Relaxed structures from a DFT study of Si on C's site near the interface of SiO2 on the polar faces of 4H-SiC (model 3)

They can include metastable forms and reference structures, such as a clean host or a free molecule. Learned potentials proposed many of the starting structures, and made any amorphous part.

A periodic cell (C90H8O62Si120, charge +2), relaxed in r2SCAN:
280
Lattice="11.0972 0 0 -0.4268 11.089 0 -0.2774 0.1456 26.3739" pbc="T T T"
C 5.518 9.629 0.443
Si 7.354 10.095 0.394
C 8.042 0.844 0.49
C 5.026 1.529 0.642
C 7.132 3.77 0.645
C 4.113 4.509 0.582
C 3.234 7.501 0.551
C 0.006 0.039 0.726
C 1.941 2.178 0.721
C 10.125 3.048 0.703
C 1.132 5.24 0.73
C 9.255 6.035 0.832
C 6.323 6.712 0.764
C 0.26 8.194 0.799
C 2.404 10.405 0.793
Si 9.769 1.283 1.198
Si 6.746 2.013 1.222
Si 3.71 2.751 1.188
Si 2.851 5.745 1.238
Si 5.006 7.943 1.198
Si 4.214 10.866 1.166
Si 0.726 3.509 1.31
Si 8.834 4.266 1.305
Si 5.845 4.972 1.284
Si -0.127 6.466 1.377
Si 1.996 8.662 1.353
Si 7.977 7.214 1.499
C 8.315 9.072 1.48
Si 10.168 9.464 1.459
Si 1.618 0.533 1.585
Si 7.436 9.872 2.93
C 6.769 1.993 3.139
C 3.741 2.728 3.133
C 4.968 7.847 3.148
C 4.186 10.831 3.121
C 9.809 1.305 3.166
C 0.777 3.496 3.21
C 8.88 4.189 3.209
C 5.869 4.935 3.188
C 2.874 5.691 3.159
C 2.068 8.628 3.245
C -0.089 6.438 3.263
C 10.292 9.384 3.343
C 1.642 0.516 3.386
C 8.033 7.059 3.354
Si 6.239 0.34 3.805
Si 8.481 2.474 3.829
Si 5.442 3.221 3.8
Si 2.474 3.975 3.815
Si 4.553 6.142 3.816
Si 3.763 9.114 3.842
Si 3.36 1.024 3.855
Si 0.372 1.811 3.892
Si 10.585 4.711 3.865
Si 7.587 5.356 3.897
Si 1.621 6.912 3.874
Si 9.749 7.655 3.939
Si 6.617 8.112 3.97
Si 0.854 9.859 3.976
Si 9.168 10.738 3.982
C 6.342 0.24 5.685
C 3.366 1.002 5.746
C 8.473 2.468 5.73
C 5.471 3.205 5.702
C 2.49 3.961 5.724
C 4.606 6.17 5.723
C 3.769 9.126 5.743
C 0.358 1.757 5.778
C 10.596 4.704 5.761
C 7.597 5.402 5.777
C 1.634 6.915 5.768
C 9.744 7.66 5.813
C 6.722 8.351 5.803
C 0.81 9.869 5.84
C 8.934 10.631 5.817
Si 6.763 1.982 6.345
Si 1.649 0.521 6.418
Si 9.759 1.271 6.424
Si 3.769 2.731 6.368
Si 0.789 3.483 6.397
Si 8.898 4.194 6.387
Si 5.883 4.932 6.37
Si 2.907 5.679 6.387
Si -0.066 6.423 6.415
Si 8.042 7.13 6.413
Si 5.012 7.878 6.415
Si 2.074 8.625 6.431
Si 7.199 10.096 6.368
Si 4.199 10.841 6.374
Si 10.199 9.369 6.456
C 6.747 1.976 8.223
C 3.758 2.735 8.248
C 5.878 4.943 8.248
C 7.183 10.104 8.25
C 1.635 0.524 8.305
C 9.749 1.256 8.284
C 0.788 3.48 8.283
C 8.9 4.208 8.259
C 2.904 5.687 8.275
C -0.065 6.439 8.299
C 8.035 7.162 8.279
C 5.022 7.89 8.286
C 2.063 8.637 8.312
C 10.175 9.386 8.327
C 4.194 10.855 8.253
Si 8.037 0.747 8.878
Si 5.028 1.5 8.878
Si 2.068 2.251 8.937
Si 10.177 2.973 8.909
Si 7.18 3.714 8.851
Si 4.172 4.45 8.908
Si 1.206 5.203 8.937
Si 9.328 5.939 8.913
Si 6.327 6.669 8.897
Si 8.471 8.877 8.946
Si 5.47 9.619 8.899
Si 2.485 10.367 8.93
Si 3.324 7.398 8.954
Si 0.359 8.158 8.975
Si -0.503 11.115 8.957
C 8.022 0.74 10.744
C 7.178 3.724 10.71
C 5.013 1.506 10.758
C 2.064 2.263 10.839
C 10.169 2.966 10.778
C 4.161 4.46 10.795
C 1.194 5.214 10.829
C 9.335 5.954 10.788
C 6.334 6.684 10.766
C 5.462 9.622 10.776
C 2.476 10.38 10.818
C 3.314 7.403 10.853
C 0.356 8.182 10.884
C 8.473 8.876 10.851
C -0.52 11.126 10.857
Si 6.737 1.994 11.303
Si 8.894 4.218 11.34
Si 5.887 4.956 11.334
Si 0.758 3.492 11.442
Si 5.038 7.893 11.416
Si 7.17 10.112 11.412
Si 4.189 10.867 11.409
Si 1.625 0.536 11.463
Si 9.684 1.267 11.453
Si 3.778 2.753 11.491
Si 2.887 5.675 11.505
Si -0.07 6.452 11.493
Si 8.037 7.131 11.469
Si 2.068 8.674 11.518
Si 10.166 9.412 11.544
C 6.732 1.978 13.107
C 5.869 4.967 13.146
C 8.919 4.234 13.156
C 1.621 0.571 13.337
C 0.725 3.501 13.313
C 5.043 7.866 13.281
C 7.155 10.09 13.279
C 4.206 10.867 13.284
C 9.629 1.279 13.369
C -0.049 6.468 13.402
C 8.042 7.09 13.39
C 2.097 8.707 13.441
C 3.808 2.763 13.461
C 2.879 5.659 13.452
C 10.169 9.441 13.497
Si 6.336 0.316 13.794
Si 3.374 1.008 13.937
Si 0.253 1.781 13.87
Si 8.293 2.636 13.89
Si 5.66 3.281 13.917
Si 10.524 4.742 13.92
Si 7.547 5.244 13.915
Si 4.643 6.128 13.888
Si 6.752 8.336 13.877
Si 9.729 7.665 14.048
Si 3.869 9.149 13.986
Si 8.791 10.644 14.026
Si 2.402 3.9 14.07
Si 1.662 6.983 14.056
Si 0.821 9.978 14.093
C 7.171 3.707 15.134
O 6.459 0.545 15.402
O 0.097 1.864 15.477
O 10.206 4.812 15.541
O 4.856 5.95 15.494
H 9.717 7.636 15.528
O 6.712 8.248 15.499
O 3.435 0.834 15.555
O 4.24 9.148 15.611
O 2.062 3.629 15.696
O 1.771 7.199 15.681
O 1.023 10.237 15.729
O 8.469 10.667 15.653
H 7.172 3.703 16.22
Si 5.557 8.754 16.524
Si 7.124 11.106 16.477
Si 2.408 0.164 16.613
Si 1.02 2.645 16.55
Si 10.507 4.877 17.134
Si 4.694 6.066 17.093
Si 1.849 6.768 17.243
O 6.313 9.958 17.303
O 1.713 1.441 17.354
O 7.929 1.228 17.454
O 0.012 3.428 17.54
O 0.574 5.884 17.509
O 3.16 5.885 17.503
O 5.197 7.549 17.533
O 5.497 4.881 17.803
O 2.737 10.531 17.822
O 9.312 5.476 18.051
O 1.805 7.885 18.405
Si 7.6 1.715 18.94
O 6.988 3.201 18.992
Si 5.685 4.126 19.214
Si 9.592 6.31 19.446
O 10.47 7.689 19.385
Si 2.563 10.547 19.433
O 4.412 3.216 19.626
O 6.554 0.693 19.658
Si 0.872 8.251 19.692
O 8.996 1.747 19.759
O 1.128 9.859 19.827
O 3.804 9.62 19.921
O 8.131 6.725 19.976
O 3.057 0.951 20.073
O 5.953 5.237 20.357
O 10.376 5.269 20.425
O 5.849 7.896 20.535
Si 3.823 2.206 20.76
Si 6.746 6.577 20.779
Si 4.742 8.955 21.049
O 1.312 7.631 21.136
Si 6.279 0.636 21.263
Si 9.045 1.818 21.362
O 5.045 1.602 21.644
O 5.536 10.208 21.739
O 2.886 3.045 21.775
O 10.2 0.832 21.924
O 7.621 1.251 21.945
O 9.316 3.318 21.876
Si 10.312 4.592 21.886
O 3.763 8.148 22.05
O 2.766 5.702 22.059
Si 2.419 7.276 22.255
O 7.122 6.416 22.354
O 0.652 4.171 22.474
Si 2.26 4.268 22.614
O 9.671 5.682 22.893
O 8.679 9.768 22.998
Si 9.492 11.15 23.3
Si 8.25 6.144 23.462
O 1.926 7.554 23.823
O 6.209 8.748 24.058
Si 7.825 8.943 24.1
O -0.197 10.993 24.087
O 2.689 4.231 24.204
O 9.018 0.981 24.281
O 8.52 7.516 24.285
O 6.255 0.173 24.546
O 7.14 2.587 24.511
O 5.281 4.239 24.583
O 7.764 5.101 24.583
O 3.75 9.198 24.576
O 4.053 6.476 24.752
Si 5.215 9.763 24.891
Si 7.564 1.127 24.964
Si 3.073 7.761 24.99
Si 3.899 4.884 25.076
Si 6.761 3.991 25.155
O 7.957 9.854 25.424
Si 0.777 0.368 25.521
O 1.335 1.938 25.685
O 1.691 10.513 25.758
H 4.756 1.68 25.916
H 9.886 3.23 25.978
H 0.791 5.386 26.005
H 6.174 6.859 26.048
H 8.97 6.243 26.118
H -0.03 8.34 26.074

A periodic cell (C90H8O62Si120, charge -1, net moment 1 μB), relaxed in r2SCAN:
280
Lattice="11.0972 0 0 -0.4268 11.089 0 -0.2774 0.1456 26.3739" pbc="T T T"
C 5.497 9.618 0.442
C 8.047 0.86 0.521
C 4.131 4.488 0.593
C 3.277 7.474 0.559
Si 7.332 10.099 0.631
C 0.021 0.012 0.72
C 5.038 1.517 0.678
C 1.96 2.158 0.742
C 10.148 3.001 0.721
C 7.143 3.756 0.663
C 1.165 5.201 0.742
C 9.305 5.943 0.83
C 6.342 6.689 0.768
C 0.347 8.138 0.791
C 2.417 10.389 0.81
C 8.504 8.858 1.136
Si 9.765 1.247 1.226
Si 3.723 2.733 1.216
Si 5.044 7.94 1.22
Si 4.22 10.858 1.213
Si 6.757 2.005 1.27
Si 0.738 3.479 1.331
Si 8.858 4.212 1.325
Si 5.864 4.965 1.3
Si 2.874 5.727 1.252
Si -0.096 6.429 1.38
Si 2.042 8.637 1.365
Si 10.215 9.39 1.401
Si 8.036 7.151 1.453
Si 1.62 0.51 1.598
Si 7.239 10.062 2.946
C 9.787 1.278 3.182
C 6.729 2.045 3.18
C 3.729 2.736 3.154
C 0.773 3.482 3.227
C 8.878 4.164 3.226
C 5.864 4.954 3.198
C 2.886 5.691 3.171
C 4.991 7.871 3.159
C 4.131 10.865 3.159
C -0.077 6.422 3.266
C 8.048 7.041 3.325
C 2.088 8.627 3.256
C 10.296 9.364 3.304
C 1.615 0.516 3.395
Si 6.214 0.363 3.846
Si 8.46 2.45 3.832
Si 5.441 3.243 3.805
Si 2.472 3.975 3.818
Si 4.574 6.175 3.811
Si 3.781 9.133 3.841
Si 3.336 1.02 3.856
Si 0.338 1.787 3.891
Si 10.58 4.699 3.862
Si 7.598 5.363 3.879
Si 1.63 6.913 3.868
Si 9.745 7.652 3.901
Si 6.702 8.188 3.905
Si 0.838 9.842 3.949
Si 9.094 10.653 3.916
C 8.455 2.465 5.745
C 5.454 3.225 5.72
C 2.478 3.972 5.734
C 4.6 6.184 5.728
C 6.302 0.277 5.755
C 3.343 1.015 5.76
C 0.341 1.761 5.786
C 10.586 4.706 5.766
C 7.591 5.41 5.775
C 1.63 6.922 5.771
C 9.739 7.662 5.798
C 6.731 8.359 5.79
C 3.768 9.142 5.755
C 0.798 9.87 5.831
C 8.923 10.619 5.803
Si 7.177 10.113 6.336
Si 1.631 0.525 6.404
Si 9.74 1.256 6.401
Si 6.736 1.994 6.357
Si 3.756 2.742 6.363
Si 0.775 3.485 6.388
Si 8.882 4.194 6.375
Si 5.875 4.947 6.361
Si 2.904 5.691 6.377
Si -0.077 6.432 6.398
Si 8.028 7.146 6.391
Si 5.025 7.896 6.39
Si 2.07 8.639 6.414
Si 10.179 9.38 6.432
Si 4.184 10.867 6.384
C 6.737 1.996 8.247
C 1.621 0.529 8.308
C 9.736 1.258 8.28
C 3.748 2.745 8.257
C 0.778 3.487 8.287
C 8.891 4.216 8.262
C 5.873 4.958 8.254
C 2.898 5.697 8.278
C -0.072 6.445 8.297
C 8.032 7.168 8.278
C 5.02 7.904 8.282
C 2.054 8.646 8.313
C 10.168 9.39 8.325
C 7.174 10.114 8.252
C 4.174 10.865 8.274
Si 8.023 0.755 8.867
Si 5.018 1.512 8.877
Si 2.056 2.257 8.926
Si 10.164 2.978 8.895
Si 7.171 3.729 8.851
Si 4.166 4.462 8.898
Si 1.197 5.212 8.924
Si 9.317 5.95 8.9
Si 6.322 6.685 8.884
Si 3.321 7.411 8.938
Si 8.458 8.89 8.926
Si 5.462 9.633 8.887
Si 2.472 10.377 8.926
Si -0.518 11.121 8.942
Si 0.348 8.167 8.96
C 8.014 0.751 10.747
C 7.173 3.739 10.719
C 5.005 1.518 10.767
C 2.055 2.271 10.842
C 10.161 2.975 10.777
C 4.156 4.471 10.798
C 1.188 5.223 10.83
C 9.33 5.964 10.79
C 6.328 6.696 10.767
C 8.465 8.887 10.85
C 5.455 9.633 10.78
C 2.465 10.389 10.825
C 3.309 7.414 10.852
C 0.348 8.19 10.886
C -0.529 11.135 10.858
Si 6.733 2.005 11.295
Si 8.891 4.229 11.332
Si 5.883 4.968 11.327
Si 9.678 1.274 11.44
Si 0.751 3.5 11.43
Si 5.034 7.905 11.405
Si 7.165 10.122 11.401
Si 4.182 10.876 11.399
Si 1.616 0.543 11.453
Si 3.771 2.763 11.479
Si 2.882 5.685 11.491
Si -0.076 6.46 11.481
Si 8.033 7.142 11.454
Si 2.06 8.681 11.506
Si 10.159 9.42 11.529
C 6.724 1.992 13.108
C 5.861 4.981 13.147
C 8.913 4.246 13.158
C 1.613 0.583 13.339
C 0.717 3.513 13.314
C 5.037 7.88 13.283
C 7.148 10.105 13.281
C 4.199 10.88 13.286
C 9.621 1.292 13.369
C -0.056 6.479 13.404
C 8.034 7.104 13.389
C 2.089 8.718 13.444
C 3.799 2.776 13.464
C 2.873 5.672 13.457
C 10.161 9.452 13.499
Si 6.331 0.33 13.786
Si 3.368 1.02 13.928
Si 0.246 1.791 13.86
Si 8.29 2.646 13.88
Si 5.654 3.293 13.908
Si 10.519 4.753 13.915
Si 7.542 5.258 13.905
Si 4.639 6.141 13.882
Si 6.747 8.35 13.867
Si 1.654 6.993 14.049
Si 9.723 7.676 14.037
Si 3.862 9.162 13.976
Si 8.786 10.657 14.018
Si 2.397 3.911 14.06
Si 0.813 9.988 14.082
C 7.167 3.72 15.132
O 6.45 0.563 15.403
O 0.092 1.874 15.474
O 4.851 5.967 15.498
H 9.711 7.645 15.521
O 6.707 8.267 15.496
O 3.427 0.848 15.553
O 10.212 4.829 15.55
O 4.23 9.165 15.61
O 2.057 3.642 15.698
O 1.757 7.206 15.685
O 1.014 10.245 15.73
O 8.464 10.692 15.656
H 7.168 3.714 16.218
Si 1.016 2.655 16.54
Si 5.552 8.777 16.512
Si 7.118 11.13 16.473
Si 2.399 0.173 16.603
Si 10.512 4.886 17.14
Si 4.694 6.093 17.092
Si 1.845 6.782 17.243
O 6.308 9.978 17.301
O 1.705 1.451 17.351
O 7.92 1.24 17.472
O 0.013 3.435 17.542
O 0.583 5.885 17.531
O 3.162 5.907 17.509
O 5.193 7.577 17.531
O 5.496 4.922 17.829
O 2.727 10.543 17.819
O 9.327 5.481 18.077
O 1.802 7.897 18.409
Si 7.592 1.737 18.957
O 6.975 3.225 18.991
Si 5.685 4.159 19.237
O 10.478 7.699 19.398
Si 2.564 10.562 19.431
Si 9.595 6.321 19.473
O 4.405 3.253 19.646
O 6.535 0.725 19.668
Si 0.882 8.258 19.709
O 8.983 1.788 19.778
O 1.132 9.869 19.832
O 3.804 9.638 19.919
O 8.13 6.749 19.976
O 3.054 0.973 20.056
O 5.972 5.258 20.386
O 10.362 5.297 20.474
O 5.853 7.918 20.519
Si 3.805 2.23 20.767
Si 6.756 6.611 20.808
O 1.323 7.64 21.148
Si 4.744 8.971 21.051
Si 6.267 0.663 21.281
Si 9.045 1.836 21.392
O 5.021 1.621 21.647
O 5.534 10.227 21.726
O 2.835 3.054 21.759
O 10.198 0.824 21.899
O 7.606 1.286 21.94
O 9.321 3.339 21.902
Si 10.288 4.634 21.951
O 2.767 5.699 22.042
O 3.768 8.143 22.027
Si 2.431 7.272 22.276
O 7.132 6.487 22.375
O 0.637 4.222 22.521
Si 2.253 4.281 22.639
O 9.637 5.736 22.936
O 8.72 9.781 23.05
Si 9.52 11.183 23.321
Si 8.216 6.205 23.537
O 1.95 7.531 23.834
O 6.199 8.779 24.068
O -0.152 11.033 24.074
O 9.051 1.074 24.223
O 2.709 4.222 24.203
Si 7.799 9.036 24.176
O 8.471 7.578 24.371
O 6.153 0.223 24.534
O 7.171 2.517 24.569
O 5.288 4.177 24.592
O 7.718 5.091 24.569
O 3.759 9.17 24.559
O 4.069 6.441 24.733
Si 5.204 9.795 24.937
Si 7.598 1.005 25.012
Si 3.111 7.741 25.017
Si 3.928 4.855 25.101
Si 6.775 3.922 25.178
O 7.781 10.157 25.351
Si 0.797 0.372 25.541
O 1.355 1.943 25.692
O 1.711 10.516 25.765
H 4.784 1.658 25.953
H 9.897 3.183 25.996
H 0.82 5.347 26.018
H 6.169 6.842 26.05
H 9.031 6.141 26.117
H 0.066 8.275 26.066

A periodic cell (C90H8O62Si120, charge +1, net moment 1 μB), relaxed in HSE06:
280
Lattice="11.0972 0 0 -0.4268 11.089 0 -0.2774 0.1456 26.3739" pbc="T T T"
Si 7.346 10.094 0.422
C 8.035 0.844 0.51
C 5.51 9.627 0.462
C 4.1 4.505 0.601
C 3.228 7.5 0.567
C -0.001 0.039 0.749
C 5.017 1.528 0.665
C 1.93 2.174 0.738
C 10.117 3.045 0.728
C 7.123 3.769 0.664
C 1.123 5.238 0.753
C 6.314 6.711 0.786
C 0.252 8.193 0.822
C 2.393 10.405 0.803
C 9.245 6.035 0.852
Si 9.762 1.281 1.23
Si 6.737 2.012 1.248
Si 3.699 2.747 1.216
Si 5.001 7.943 1.224
Si 4.202 10.865 1.192
Si 0.718 3.506 1.338
Si 8.827 4.264 1.33
Si 5.834 4.972 1.307
Si 2.842 5.744 1.261
Si -0.136 6.465 1.4
Si 1.989 8.662 1.374
Si 7.967 7.213 1.529
C 8.305 9.073 1.509
Si 10.161 9.463 1.489
Si 1.612 0.532 1.609
Si 7.424 9.877 2.956
C 3.732 2.728 3.149
C 4.174 10.834 3.136
C 9.8 1.3 3.183
C 6.758 1.999 3.155
C 0.771 3.494 3.229
C 8.872 4.181 3.226
C 5.861 4.936 3.202
C 2.868 5.69 3.174
C 4.964 7.85 3.163
C -0.096 6.436 3.28
C 2.069 8.629 3.26
C 1.633 0.515 3.405
C 8.025 7.052 3.374
C 10.291 9.386 3.363
Si 6.232 0.341 3.81
Si 8.475 2.467 3.841
Si 5.438 3.221 3.81
Si 2.47 3.973 3.829
Si 4.551 6.145 3.827
Si 3.355 1.02 3.866
Si 0.363 1.806 3.905
Si 10.578 4.707 3.878
Si 7.586 5.351 3.908
Si 1.618 6.912 3.885
Si 3.763 9.114 3.853
Si 9.742 7.655 3.951
Si 6.619 8.109 3.985
Si 0.852 9.851 3.986
Si 9.167 10.73 3.998
C 6.338 0.238 5.689
C 8.467 2.464 5.738
C 5.465 3.205 5.709
C 2.485 3.962 5.732
C 4.602 6.171 5.729
C 3.362 1.003 5.754
C 0.351 1.756 5.787
C 10.59 4.703 5.769
C 7.592 5.401 5.785
C 1.63 6.916 5.775
C 9.738 7.66 5.822
C 6.72 8.35 5.817
C 3.767 9.126 5.751
C 0.806 9.868 5.849
C 8.929 10.627 5.831
Si 6.755 1.98 6.345
Si 1.644 0.521 6.42
Si 9.752 1.268 6.428
Si 3.764 2.732 6.37
Si 0.783 3.483 6.401
Si 8.89 4.192 6.389
Si 5.876 4.931 6.372
Si 2.903 5.68 6.389
Si -0.072 6.425 6.418
Si 8.033 7.131 6.417
Si 5.009 7.88 6.419
Si 2.071 8.627 6.434
Si 7.192 10.096 6.368
Si 4.195 10.844 6.375
Si 10.193 9.372 6.461
C 6.743 1.975 8.222
C 3.755 2.734 8.247
C 5.875 4.943 8.248
C 1.632 0.523 8.306
C 9.745 1.253 8.284
C 0.785 3.479 8.284
C 8.898 4.206 8.259
C 2.902 5.686 8.275
C -0.067 6.438 8.299
C 8.035 7.159 8.281
C 5.019 7.89 8.286
C 2.061 8.636 8.314
C 10.174 9.384 8.332
C 7.181 10.102 8.251
C 4.191 10.854 8.253
Si 7.176 3.714 8.844
Si 8.032 0.745 8.87
Si 5.025 1.5 8.872
Si 2.064 2.25 8.932
Si 10.174 2.972 8.902
Si 4.168 4.45 8.902
Si 1.203 5.203 8.932
Si 9.324 5.939 8.907
Si 6.325 6.67 8.889
Si 8.466 8.877 8.939
Si 5.467 9.62 8.892
Si 2.482 10.367 8.925
Si 3.321 7.398 8.95
Si 0.355 8.158 8.973
Si -0.507 11.115 8.954
C 8.021 0.738 10.735
C 7.178 3.723 10.701
C 5.011 1.505 10.75
C 2.064 2.261 10.833
C 10.169 2.964 10.77
C 4.159 4.458 10.787
C 1.194 5.213 10.822
C 9.337 5.952 10.781
C 6.333 6.683 10.757
C 3.313 7.401 10.847
C 8.472 8.874 10.843
C 5.461 9.621 10.77
C 2.475 10.378 10.813
C 0.356 8.18 10.88
C -0.522 11.126 10.852
Si 6.738 1.991 11.284
Si 8.897 4.216 11.322
Si 5.888 4.954 11.314
Si 1.625 0.533 11.448
Si 9.684 1.264 11.439
Si 0.758 3.489 11.426
Si 5.04 7.89 11.399
Si 7.172 10.109 11.395
Si 4.19 10.864 11.395
Si 3.779 2.75 11.478
Si 2.887 5.672 11.491
Si -0.069 6.449 11.48
Si 8.039 7.128 11.451
Si 2.068 8.671 11.506
Si 10.167 9.41 11.529
C 6.73 1.977 13.088
C 8.921 4.233 13.139
C 5.867 4.968 13.125
C 1.62 0.573 13.324
C 0.723 3.503 13.298
C 5.044 7.865 13.265
C 7.156 10.089 13.263
C 4.206 10.866 13.273
C 9.624 1.282 13.356
C 3.811 2.763 13.449
C 2.877 5.659 13.44
C -0.049 6.468 13.389
C 8.041 7.084 13.371
C 2.098 8.708 13.431
C 10.169 9.441 13.481
Si 6.34 0.315 13.772
Si 0.252 1.781 13.846
Si 6.755 8.333 13.848
Si 3.375 1.007 13.919
Si 8.293 2.634 13.86
Si 5.663 3.28 13.887
Si 10.525 4.743 13.901
Si 7.548 5.242 13.884
Si 4.644 6.125 13.865
Si 2.403 3.897 14.046
Si 1.661 6.983 14.038
Si 9.728 7.664 14.021
Si 3.873 9.147 13.965
Si 8.792 10.643 14.002
Si 0.821 9.979 14.072
C 7.172 3.707 15.101
O 6.469 0.545 15.382
O 3.432 0.831 15.538
O 0.096 1.869 15.454
O 10.212 4.823 15.527
O 4.855 5.943 15.473
H 9.71 7.637 15.502
O 6.724 8.243 15.47
O 4.251 9.139 15.59
O 8.474 10.667 15.632
O 2.062 3.629 15.673
O 1.761 7.199 15.668
O 1.02 10.241 15.711
H 7.171 3.703 16.185
Si 7.13 11.099 16.45
Si 1.02 2.65 16.519
Si 5.571 8.745 16.49
Si 2.399 0.169 16.589
Si 10.517 4.883 17.116
Si 4.698 6.066 17.066
Si 1.848 6.778 17.227
O 1.709 1.448 17.328
O 6.322 9.948 17.273
O 7.93 1.209 17.445
O 0.019 3.434 17.515
O 0.583 5.883 17.505
O 3.167 5.91 17.489
O 5.22 7.54 17.503
O 5.482 4.873 17.786
O 2.715 10.543 17.813
O 9.33 5.478 18.048
O 1.796 7.886 18.398
Si 7.596 1.702 18.924
O 6.979 3.187 18.966
Si 5.686 4.121 19.194
Si 9.589 6.318 19.439
O 10.473 7.691 19.39
Si 2.553 10.556 19.422
O 6.547 0.691 19.646
O 4.414 3.219 19.627
Si 0.875 8.252 19.69
O 8.987 1.731 19.751
O 1.126 9.86 19.824
O 8.124 6.747 19.942
O 3.794 9.632 19.914
O 3.044 0.959 20.065
O 5.971 5.234 20.328
O 10.347 5.286 20.444
O 5.834 7.888 20.525
Si 3.816 2.21 20.753
Si 6.748 6.58 20.756
Si 4.734 8.958 21.034
O 1.318 7.64 21.136
Si 6.273 0.635 21.247
Si 9.04 1.801 21.354
O 5.033 1.591 21.628
O 5.539 10.205 21.716
O 2.886 3.057 21.768
O 10.181 0.811 21.931
O 7.608 1.256 21.928
O 9.332 3.298 21.856
Si 10.303 4.586 21.892
O 3.758 8.158 22.039
O 2.761 5.712 22.064
O 7.134 6.41 22.325
Si 2.42 7.285 22.26
O 0.653 4.181 22.461
Si 2.259 4.276 22.614
O 9.648 5.641 22.924
O 8.683 9.763 23.028
Si 9.479 11.153 23.323
Si 8.228 6.136 23.464
O 1.936 7.561 23.827
O 6.204 8.76 24.076
Si 7.817 8.945 24.125
O -0.21 11.022 24.111
O 2.682 4.232 24.201
O 8.99 0.98 24.285
O 8.503 7.51 24.276
O 7.134 2.587 24.536
O 6.246 0.172 24.578
O 5.256 4.213 24.61
O 7.71 5.114 24.584
O 3.752 9.188 24.592
O 4.039 6.463 24.769
Si 5.21 9.763 24.926
Si 7.551 1.127 24.997
Si 3.073 7.756 25.01
Si 3.883 4.874 25.098
Si 6.74 3.986 25.18
O 7.946 9.851 25.448
Si 0.768 0.374 25.552
O 1.326 1.94 25.721
O 1.68 10.522 25.784
H 4.748 1.679 25.941
H 9.882 3.223 26.004
H 0.782 5.381 26.029
H 8.956 6.244 26.138
H 6.167 6.858 26.071
H -0.041 8.341 26.098
